B1 MgO by TDDFT on the F centre (PBE0, in an embedded cluster) → average TD-DFT excitation energy of the F-center absorption band 5.39 eV, lowest F-center absorption energy (TDDFT) 5.39 eV, F-band splitting from TDDFT 0.00 eV